amorphous InGaZnO4, O atom (bonded to 1 In, 1 Ga and 1 Zn; 3.03 Å from the defect) at an O vacancy holding two H (charge +2; as one H on metal and a hydroxyl; the missing O was bonded to 1 In, 1 Ga and 1 Zn; nearest metals Zn at 1.9 Å, Ga at 2.0 Å, In at 2.5 Å, Ga at 2.7 Å and Ga at 3.1 Å) / DFT (r2SCAN) (remark: not checked against measurements; a learned potential made the glass; without the cell's charged background, about 0.2 eV higher per unit of positive charge; with the core hole its sign may differ) / O 1s XPS binding energy shift (initial-state approximation) referenced to the mean of all O sites in the defect-free film -0.13 eV / change in the atom's initial-state O 1s binding energy on introducing the defect 0.15 eV
amorphous In-Ga oxide (In:Ga = 2:1), O atom (bonded to 3 In; 2.92 Å from the defect) at an O vacancy holding one H (charge -1; as H on metal; the missing O was bonded to 2 In and 1 Ga; nearest metals In at 1.4 Å, In at 1.9 Å, Ga at 2.2 Å, In at 3.4 Å and In at 3.4 Å) / DFT (r2SCAN) (remark: not checked against measurements; a learned potential made the glass; metals trap two of the electrons, and in HSE06 such forms are almost never as stable as charge +1; without the cell's charged background, about 0.2 eV higher per unit of positive charge; with the core hole its sign may differ) / O 1s XPS binding energy shift (initial-state approximation) referenced to the mean of all O sites in the defect-free film -0.60 eV / change in the atom's initial-state O 1s binding energy on introducing the defect -0.20 eV